Simulation summary

Ca₃PbCu₄As₄F₄ [I4mm]; HSE06; E_f -1.58 eV per atom
In₄AlAs₃Sb₂ [R3m]; PBEsol; E_f -0.13 eV per atom
Rb4TeSSe4 [Cm]; SG4; E_f -0.75 eV per atom
AuAg₄Zn₄ [I4/mmm]; SevenNet-0 (machine-learned potential); E_f -0.10 eV per atom